Computed values

[r2SCAN] LiAs3O8 (C2/m): heat of formation = -1.36 eV per atom
[LAK] TaW2 (Cmme): heat of formation = -0.02 eV per atom
[PBEsol] InAlGa2N3As (Pm): heat of formation = -0.37 eV per atom
[PBEsol] Pt2RhZn3Zr3 (P-62m): heat of formation = -0.76 eV per atom
[r²SCAN+D3(BJ)-ATM] Au5Ba (P6/mmm): heat of formation = -0.48 eV per atom
[r²SCAN+D3(BJ)-ATM+SOC] YAgS2 (P212121): heat of formation = -1.64 eV per atom
[r2SCAN] AsGe2Hg2N3 (C2): heat of formation = 0.32 eV per atom
[HSE06+D3(BJ)] HfPtSe6Ti (P3m1): heat of formation = -1.07 eV per atom
[HSE06] HgPb2Se4Sn (P2/m): heat of formation = -0.41 eV per atom
[WC] BiI6KSr (P312): heat of formation = -1.37 eV per atom
[BEEF-vdW] RuPtCuAl3 (Amm2): heat of formation = -0.52 eV per atom
[HSE06] Al6As4GaN3 (R3m) (remark: doubtful: it includes the strain energy of another functional's geometry): heat of formation = -0.42 eV per atom
[HSE06] Pt3Ni2In (P4/mmm) (remark: doubtful): heat of formation = -0.40 eV per atom
[r2SCAN] Al4Ir2Rh (R-3m): heat of formation = -0.98 eV per atom
[rev-vdW-DF2] BaInPdSn (R3m): heat of formation = -0.54 eV per atom
[WC] ordered Si0.125Ge0.875 (R3) (remark: doubtful: it includes the strain energy of another functional's geometry): heat of formation = 0.12 eV per atom
[r²SCAN+rVV10] ordered Ga0.8Al0.2P (R3m) (remark: doubtful: it includes the strain energy of another functional's geometry): heat of formation = -0.56 eV per atom
[MACE-MPA-0 (machine-learned potential)] GaK2O4Y (P2/m): heat of formation = -2.26 eV per atom
[LDA] Ta6GaSb (Pm-3): heat of formation = -0.11 eV per atom
[r²SCAN+SOC] AgCIrSr2 (P4/mmm): heat of formation = -0.30 eV per atom
[HSE06] NbNi2Si2 (P4/mbm) (remark: doubtful: it includes the strain energy of another functional's geometry): heat of formation = -0.52 eV per atom
[LDA] AlN2Y (P3m1) (remark: doubtful: it includes the strain energy of another functional's geometry): heat of formation = -1.50 eV per atom
[PBEsol] Ba2O8I3Br (C2): heat of formation = -1.05 eV per atom
[PET-OMat-S (machine-learned potential)] Au4Rh3Ru (C222): heat of formation = 0.23 eV per atom